Calculated properties

We ran r2SCAN ΔSCF on r2SCAN+rVV10 geometries on a surface Ti atom (bonded to 6 N, and to N of the adsorbate; 0.8 Å below the adsorbate-free surface's top heavy atom) beside adsorbed atomic N on TiN(111) with a full NH adlayer extending the nitrogen sublattice (adsorption density 1.08 nm⁻²) (remark: its lab check passed, but had no case like this; an idealized termination; its calibration, in a metal, may not carry over; a bond of the surface opens) and found that its core-level Ti 2p3/2 binding energy (from the Fermi level, calibrated to one measured line) is 454.97 eV.